Computed values

K<sub>5</sub>PoO<sub>6</sub> (C2/m) by DFT-r2SCAN → net magnetic moment μ 0.08 μB/atom
Sr3GeN3 (R-3) by GW (G₀W₀@r2SCAN) → calculated minimum vertical gap between the valence and conduction bands 1.23 eV, quasiparticle weight at the valence band maximum 0.73, quasiparticle renormalization factor Z at the CBM 0.74, calculated electronic band gap E<sub>g</sub> with SOC included 0.94 eV, calculated direct band gap with SOC 1.23 eV
CaPd<sub>4</sub>ZnGa<sub>2</sub> (R-3m) by DFT-r2SCAN → mean Bader charge on calcium atoms 1.42 e, mean Bader charge on palladium atoms -0.68 e, mean Bader charge on zinc atoms 0.52 e, mean Bader charge on gallium atoms 0.39 e
CoIrAl<sub>2</sub> (P4/mmm) by DFT-r2SCAN → Co spin moment magnitude (with SOC) 0.62 μ_B